When the band of the antisymmetric C-H stretch of CH2 bonded to C and N (mixed with the antisymmetric C-H stretch of CH3 bonded to N; the higher in wavenumber of 2 such; one mode per cell) at the reacting site after the step O-H* + Hf(NEtMe)4 → O-Hf(NEtMe)3* + HNEtMe on silicon (100)-(2×1) surface with one OH group and one hydrogen atom per dimer and the groups lined up on one side of the row (1.2 nm² surface cell) is calculated with r2SCAN+rVV10 (remark: the product may have lower forms), the harmonic vibrational frequency is 2997 cm-1, the Morse-corrected vibrational frequency is 2864 cm-1 and the harmonic wavenumber after deuteration (H → D) is 2221 cm-1.

We ran rev-vdW-DF2 on the band of the O-H stretch of hydrogen-bonded OH bonded to Si (the higher in wavenumber of 2 such; one mode per cell) at the reacting site after the step O-H* + O-Hf(C5H5)(NMe2)2* → (O)2Hf(C5H5)(NMe2)* + HNMe2 (earlier: HfCp(NMe2)3 binds at O-H and loses NMe2 as HNMe2) on amorphous SiO2 with a surface OH density of 4.1 nm⁻² (1.5 nm² surface cell) (remark: such values missed their lab check in r2SCAN+rVV10; one small patch, and a learned potential made the glass; the product may have lower forms) and found that its harmonic vibrational frequency is 3209 cm-1.